Simulation summary

gaseous HBr, name: hydrogen bromide by ωB97X-D3(BJ) -> Br-H internuclear distance 1.417 Å